Calculated properties

## Fe-Ir-Pd-Ga compound FeIrPdGa in F-43m
PBEsol results
remark: without LO-TO splitting
top optical phonon: 210 cm-1